First-principles data

Crystal	System	Method	Remark	Length of the breaking W-O bond in the transition state [Å]	net adsorbate charge at the transition state from Bader analysis [e]	Zero-point energy correction to the forward activation energy [eV]
WOF4(ads) → WF4(ads) + O(ads) on WSi2(112) (tetragonal, Si termination, Cl precoverage 6.4 nm⁻²)	in-plane cell area 1.24 nm²	rev-vdW-DF2	the layer has a lower arrangement that the search missed; the saddle has no imaginary mode on a rigid slab; the surface itself rearranges; may include a further rebuilding of the surface	2.31	-1.49	-0.02